Calculated properties

Task: estimate the HSE06 with spin–orbit coupling result for rock-salt cadmium oxide.
Answer: undoped Seebeck coefficient at 600 K -394 μV K⁻¹ and undoped Seebeck coefficient at 900 K -227 μV K⁻¹